{"formula": "SiMe2(NMe2)2 adsorbed on hydroxylated monoclinic HfO2(-111), with 2.3 terminal OH and 2.3 bridging OH per nm²", "case": "coverage 0.76 per nm², intact", "xc": "rev-vdW-DF2//r²SCAN+rVV10", "remark": "not checked against measurements", "adsorption energy (negative if bound) [eV]": -1.10}
{"formula": "bixbyite In₂O₃", "sg": "Ia3̄", "case": "indium-site chromium, In sublattice position coordinated by 6 O atoms, mean separation 2.18 Å, total spin magnetization 2 μB (charge state +1), 3 μB (charge state 0), metastable state of the +1 defect", "xc": "DD-r²SCAN", "transition level ε(+1/0) measured from the VBM [eV]": 1.18, "transition level ε(+1/0) measured down from the CBM [eV]": 2.34}